Computed values

formula  space group  functional  E_f [eV per atom]
CsRb3Na2As2  P3m1  MACE-MPA-0 (machine-learned potential)  -0.3